Calculated properties

DFT-HSE06 predicts that Cd substituting for In in InB4P5 [Imm2] (1 in 5) has a substitution energy E_sub of -0.12 eV.

r2SCAN-L predicts that Au-site Pt in tetragonal Sr2Au2Bi [P4/mbm, No. 127] (site fraction 1/12) (remark: doubtful: it includes the strain energy of another functional's geometry) has a substitution energy E_sub of -0.11 eV.